DFT results

scalar-relativistic Hartree-Fock predicts that a pair of neutral N and Hf atoms in vacuum (lowest-lying state found, central collision (b = 0), energy in the centre-of-mass frame) (remark: not checked against measurements; lacks spin-orbit coupling, which matters here) has a distance of closest approach r0 at E = 1 eV of 1.432 angstrom, a distance of closest approach r0 at E = 3 eV of 1.379 angstrom, a distance of closest approach r0 at E = 10 eV of 1.240 angstrom, a distance of closest approach r0 at E = 30 eV of 1.067 angstrom and a distance of closest approach r0 at E = 100 eV of 0.853 angstrom.
GGA-PBEsol gives wurtzite GaN with charge-compensating vacancies on 4.17% of cation sites and 4.17% of N sites (Ga46N46 supercell, cell relaxed to zero stress, no domain walls) (remark: not checked against measurements) an e33 of 0.52 C/m2, an e31 of -0.72 C/m2, an e15 of -0.28 C/m2 and an e31,eff of a substrate-clamped thin film of -0.85 C/m2.
LAK on r2SCAN geometries predicts that InGaZnO4:Ti (R3m) at a doping concentration of 7.7×10²⁰ cm⁻³ (6.25% of Zn replaced) (Ga and Zn ordered into separate layers, periodic impurities in the neutral charge state, lattice vectors from r2SCAN before doping, SOC off) (remark: the same calculation in HSE06 missed its lab check; the Fermi level is uncertain) has a Fermi level position above the VBM of 3.380 eV and a blue shift of the absorption edge of 1.424 eV.
a collision-limit estimate on r2SCAN-D4//PBE0-D3(BJ) gives the gas-phase reaction WH6 → WH5 + H (remark: not checked against measurements) an upper-bound log10 k(p→∞) at 200 °C, with k in s⁻¹ of -12.1, an upper-bound log10 k(p→∞) at 300 °C, with k in s⁻¹ of -6.9 and an upper-bound log10 k(p→∞) at 400 °C, with k in s⁻¹ of -3.2.
PBE0-D3(BJ)/SMD//B3LYP-D4 with 12 explicit outer waters predicts that the ligand-exchange equilibrium [Zr(OH)4(H2O)2] + CH2O2 ⇌ [Zr(CHO2)(OH)3(H2O)2] + H2O in water (ligand, in any protonation state: formate) (remark: not checked against measurements, and ωB97M-V/SMD's mean absolute error on binding constants is 1.8 log units) has a logarithm of the equilibrium constant (log_10 K) at 25 °C of 5.3.
LAK + Boltzmann transport with a constant mean free path gives LaRuSi2 in P21/m (r2SCAN structure, axes b < a < c) (remark: the same calculation in r2SCAN missed its lab check; a component's sign depends on the scattering that is assumed) a direction-averaged ordinary low-field Hall coefficient RH at 295 K (negative for electrons) of 1.58 ×10⁻¹⁰ m³/C.
dielectric-dependent range-separated hybrid r2SCAN gives Sn on Se's site in free-standing monolayer 2H-MoSe2 (remark: the defect holds the carrier little better than the perfect sheet does; a charge is only barely stable; such values missed their lab check) a charge-state transition level (-/2-) referenced to the VBM of 2.41 eV, a charge-state transition level (-/2-) under the CBM of 0.03 eV and a Fermi-level position of the -1/-2 charge-state transition, with the vacuum level as zero of -3.58 eV.
r2SCAN ΔSCF on r2SCAN+rVV10 geometries predicts that a C atom (bonded to 3 H and N; C-N 1.48 Å) of intact adsorbed SiMe3(NMe2) on bare monoclinic-phase HfO2 (-111) substrate (surface coverage 0.76 nm⁻²) (remark: its lab check passed, but had no case like this) has an EB(C 1s) (adsorbate-free surface E_vac = 0, calibrated to one experimental line) of 291.03 eV.
transition-state theory on rev-vdW-DF2//r2SCAN+rVV10 gives the reaction O-Si(nPr)Cl2* + H2O → O-Si(nPr)Cl(OH)* + HCl (co-reactant's ligand exchange; following O-H* + Si(nPr)Cl3 → O-Si(nPr)Cl2* + HCl; the grafted Si is bonded to one O of the surface) on a-SiO2 with 4.1 OH/nm² (slab model with a 1.45 nm² lateral cell) (remark: r2SCAN+rVV10 missed its lab check on barriers; a lower path may exist; one patch of a glass that a learned potential made) a log10[k(300 °C)/s⁻¹], starting from the adsorbed state of 4.7 and a log10[k(400 °C)/s⁻¹], starting from the adsorbed state of 5.7.
r2SCAN + T-matrix and Boltzmann transport gives a Mg interstitial defect (Mg_{i}) in zinc-blende BP (defects of charge +2 at 1 × 10²⁰ cm⁻³, no scattering by free electrons or holes) (remark: this method missed its lab check on dopants that give free carriers) a phonon thermal conductivity at 200 K of 402 W m-1 K-1, a phonon thermal conductivity at 400 K of 180 W m-1 K-1 and a phonon thermal conductivity at 600 K of 125 W m-1 K-1.
RPBE on r2SCAN geometries predicts that Ga substituting for W in amorphous W2N (sample mean, one value per site) (remark: not checked against measurements; a learned potential made the glass) has a substitution energy relative to bulk Ga and bulk W of -0.12 eV.
RPBE//r2SCAN+rVV10 predicts that H-terminated Si(111) (one H per top Si atom) with 5.2 HF per nm² adsorbed (periodic surface cell, 1.15 nm² in area) (remark: a rebuilt layer, which a real surface needn't reach; r2SCAN+rVV10 missed its lab check on level shifts) has a change in vacuum level on surface modification, aligned to the potential in the slab interior of 0.78 eV.